Calculated properties

## Ta5N6 in P63/mcm, hexagonal, Ru substitutional on N
RPBE on r²SCAN geometries results
remark: not checked against measurements
solution energy (against bulk Ru and N2): 3.78 eV

## HfO2 (amorphous, 6.7 surface F per nm²), C atom (bonded to 3 F and C; one of 2 alike) of intact adsorbed hexafluoroacetylacetone (enol), adsorbed at a surface density of 0.84 × 10¹⁴ per cm²
r²SCAN on r²SCAN+rVV10 geometries results
remark: one small patch, and a learned potential made the glass; the surface is metastable, as it has a lower form; a bond of the surface opens
Bader charge of C (ground state): 1.84 e
Bader charge of C (with the core hole, counting its charge): 0.92 e
adsorbate's gain of Bader electrons with the core hole (which overstates the charge transfer): 0.20
range of the initial-state C 1s shifts over the like atoms (highest less lowest): 0.24 eV

## a single Ag adatom on Pt(111) under 3% of biaxial tension
transition-state theory on r²SCAN+rVV10 with PBEsol's prefactor results
remark: not checked against measurements; the slab's magnetism may be an artefact
rate per path of hopping in the easiest direction (25 °C): 5.7e+09 s⁻¹
rate per path of hopping in the easiest direction (100 °C): 1.8e+10 s⁻¹
rate per path of hopping in the easiest direction (250 °C): 6.7e+10 s⁻¹

## SiF2I2 adsorbed on Si/Ti-terminated Ti5Si3(0001)
rev-vdW-DF2 results
remark: the program warned about an electronic state; an adsorbate has partly split
shortest bond from adsorbate F to surface Ti: 2.19 Å
shortest bond from adsorbate Si to surface Si: 2.67 Å
shortest bond from adsorbate Si to surface Ti: 2.71 Å
shortest bond from adsorbate I to surface Ti: 2.73 Å
shortest bond from adsorbate I to surface Si: 3.12 Å
longest F-Si bond length within the adsorbate: 1.74 Å

## Co in P63/mmc, free-standing 3.96 nm thick (0001) film, 20 atomic layers, 300 K, current along [11-20], by projection on atomic spheres
GGA-PBEsol results
share of the ballistic conductance (layer 7 from the top): 5.0 %
share of the ballistic conductance (layer 8 from the top): 5.0 %
share of the ballistic conductance (layer 9 from the top): 5.0 %
share of the ballistic conductance (layer 10 from the top): 5.0 %

## splitting of an adsorbed O2 molecule into 2 O adatoms on O-precovered Ir(211), initial O coverage 9.1 nm⁻², periodic surface cell of 1.09 square nanometres
harmonic transition-state theory on RPBE//rev-vdW-DF2 results
remark: the layer has a lower arrangement that the search missed; the layer rearranges into a higher form than its reference, and a lower one may exist; the search may have missed a lower arrangement of the layer; any barrier to entering the layer is left out
log10 of the reaction probability per collision from the gas (300 °C, if the layer doesn't block it): -5.7

## corundum (aluminium oxide), Ca substitutional on Al complexed with an Y substitutional on Al, charge 0, spin 1/2, about C1 symmetry, nucleus: Al with 6 O at 1.84 to 1.98 Å, 1.98 Å from the atom with the most spin
HSE results
quadrupole coupling eQVzz/h of ²⁷Al: 6.44 MHz
field-gradient asymmetry η: 0.85
net spin on the atom (in its Voronoi cell): 0.000 electrons
net s spin on the atom (in its PAW sphere): -0.001 electrons
net p spin on the atom (in its PAW sphere): -0.001 electrons
net d spin on the atom (in its PAW sphere): 0.001 electrons

## gas-phase reaction Ni(CH2CHCH2)Cp → NiHCp + CH2CCH2
transition-state theory on PBE0-D3(BJ) with Lindemann falloff results
remark: the same calculation in ωB97M-V missed its lab check on main-group rates; the saddle lies below the separated products; a bond opens before this saddle, over an unknown barrier; the products need a change of spin
log10 of an upper bound on the rate constant in s⁻¹ (300 °C, in 100 Pa of N2): -2.9

## unsupported (001) nanosheet comprising 6 cationic layers of m-HfO2 (P21/c), 2×1 cell, bare faces, 1 calcium in place of hafnium and 1 oxygen vacancy per 53 Å² cell, dopants in the middle layers
LDA on r²SCAN+rVV10 geometries results
remark: not checked against measurements
solution energy (taking up rock-salt CaO and giving off monoclinic HfO2): 1.682 eV per Ca
magnitude of the change on doping in the vacuum-level step: 0.26 eV

## Si2H6 adsorbed on bare GaN(10-10), coverage 1.01 per nm², intact
r²SCAN+rVV10 results
remark: not checked against measurements; at best metastable, as a reacted form is lower in r2SCAN+rVV10
adsorption energy (negative if bound): -0.74 eV

## interstitial H in amorphous InGaZnO4 (cooling rate of 270 × 10¹² K/s), 168-atom supercell, sample 8
HSE06 (relaxed in HSE06) + transition-state theory with r²SCAN prefactors results
remark: a learned potential made the glass; the activation energy is too high, to judge by measurements
log10 of the defect's diffusivity in cm²/s (at 100 °C, Fermi level at the conduction band minimum, with trapping at charge -1): -15.8
log10 of the defect's diffusivity in cm²/s (at 200 °C, Fermi level at the conduction band minimum, with trapping at charge -1): -12.8

## NbAl3 in I4/mmm, D022 structure, in tension along [001], other stresses relaxed
r²SCAN results
remark: past the first instability in r2SCAN
lowest phonon frequency (over a small supercell's wavevectors without the translations, negative if imaginary, at 17.5% tensile strain): -1.45 THz
lowest phonon frequency (over a small supercell's wavevectors without the translations, negative if imaginary, at 20% tensile strain): -2.58 THz

## OH adsorbate on fluorinated MgO(111), σ(bridging F) = 13.1 nm⁻², intact molecule, surface coverage 1.09 nm^-2
r²SCAN+rVV10 results
shortest hydrogen bond (O-H···F, from the adsorbate's H to the acceptor): 2.17 Å
largest change in O-H bond length on adsorption: 0.001 Å

## NH2 adsorbed on the Mo(321) surface with 2.4 preadsorbed Cp ligands per nm², periodic surface cell of 1.67 square nanometres
rev-vdW-DF2 results
remark: the layer rearranges into a lower form than its reference
shortest bond from adsorbate N to surface Mo: 2.15 Å
longest N-H bond length within the adsorbate: 1.03 Å

## 4H-silicon carbide in P63mc, hexagonal, B substitutional on C complexed with a Mg substitutional on Si, on the hexagonal site of Si and the quasi-cubic site of C, magnetic moment 2 μB at charge +1 and 1 μB at charge 0, metastable configuration at charge +1
r²SCAN results
remark: one charge is never the lowest (negative U); such energies were too low in their lab check
vertical emission energy if radiative (electron capture at charge +1): 2.35 eV
vertical photoionization energy (hole release from charge +1): 0.25 eV

## amorphous InGaZnO_x (In/Ga/Zn molar ratio 1/3/6), Ga atom (bonded to 4 O; 3.42 Å from the defect) at an O vacancy holding one H (charge +1; as H on metal; the missing O was bonded to 1 Ga and 3 Zn; nearest metals Ga at 1.8 Å, Zn at 2.0 Å, Zn at 2.3 Å, Zn at 2.8 Å and Ga at 3.4 Å)
LAK on r²SCAN geometries results
remark: such values missed their lab check; a learned potential made the glass; the sign means little, as η is near 1
quadrupole coupling C_Q of ⁷¹Ga: -7.6 MHz